First-principles data

W in #229, Ni_{W} | LAK + defect scattering theory | specific residual resistivity (dilute limit): 10.5 μΩ cm per at.%
Ta in #229, Cr_{Ta} | PBEsol + defect scattering theory (remark: it's magnetic in only some functionals) | specific residual resistivity (dilute limit): 0.491 μΩ cm per at.%